Crystal	System	Method	Remark	Result
MnP-type NiSi(010) / 4 atomic planes of bcc Mo(110) / MnP-type NiSi(010) junction	bottom/middle/top, surface cell ratio 3:13:3, ε_max = 3.3%, in-plane rotation of close-packed rows between adjacent crystals 1° (lower interface), 1° (upper interface)	r2SCAN + Landauer transport	this method missed its lab check on sharp joins of pure metals; an idealized interface; a lower structure may exist	area-normalized resistance 2.83 fΩ m²; average electron reflection coefficient 62.2 %; area-normalized Landauer conductance 0.2200 ×10¹⁵ S/m²
Ru(0001)/RuAl(110) contact with hcp Ru below and CsCl-type RuAl above	bottom-to-top order, commensurate at 10:5 surface unit cells, ≤2.5% strain, close-packed directions aligned	PBEsol + Landauer transport	the same calculation in r2SCAN missed its lab check on sharp joins of pure metals; an idealized interface	area-normalized resistance 1.10 fΩ m²; mean electron reflection probability for incidence from the lower Ru 66.1 %; mean electron reflection probability for incidence from the upper RuAl 58.4 %; area-normalized Landauer conductance 0.5668 ×10¹⁵ S/m²
C54 TiSi2(001) / 15.4 O atoms per nm² / bcc Mo(110) junction	stack given bottom-up, 4 surface cells matched to 11, strains of up to 2%, close-packed rows twisted 13° from one crystal to the next, shortest axis a, longest axis c	LAK + Landauer transport	the same calculation in r2SCAN missed its lab check on sharp joins of pure metals; an idealized interface; a lower structure may exist	area-normalized resistance 8.70 fΩ m²; avg. electron reflectance as seen from the bottom TiSi2 side 81.5 %; average reflection probability R for electrons incident from the upper Mo side 91.0 %; area-normalized Landauer conductance 0.09907 ×10¹⁵ S/m²
CsCl-type RuAl(110) / about 5 Å of melt-quenched TiN / CsCl-type RuAl(110) junction	ground state among 3 small samples only, first-named layer at the bottom, close-packed rows parallel across the stack	r2SCAN + Landauer transport	this method missed its lab check on sharp joins of pure metals; a learned potential made the glass; the film has reacted with the leads	area-normalized resistance 5.36 fΩ m²; average electron reflection coefficient 87.9 %; area-normalized Landauer conductance 0.1642 ×10¹⁵ S/m²